First-principles data

Within RPBE, a substitutional Co impurity at the Al site in CuAl (C2/m) (Al sublattice 4i, first neighbor Cu, first-neighbor distance 2.50 Å, cell choice β = 125°) is found to have a local magnetic moment of the Co defect atom along the cell's of 1.55 μB.
Within RPBE, a substitutional Co impurity at the Si site in TiSi₂ (Cmcm) (Wyckoff 4c site of Si, shortest interatomic distance 2.38 Å (to Si)) is found to have a local magnetic moment of the Co defect atom along the cell's of 1.11 μB.
A substitutional Co impurity at the Si site in RuSi (Pm3̄m) was studied in PBEsol, where its local magnetic moment of the Co defect atom along the cell's equals 1.55 μB.
Within RPBE, Co on Al's site in Al3Zr (I4/mmm) (the 4d Al site, D023 structure) (remark: it's magnetic in only some functionals) is found to have a local magnetic moment of the Co defect atom along the cell's of 1.05 μB.
A substitutional Co impurity at the Al site in Al₃Sc (Pm3̄m) was studied in RPBE (remark: it's magnetic in only some functionals), where its local magnetic moment of the Co defect atom along the cell's equals 0.78 μB.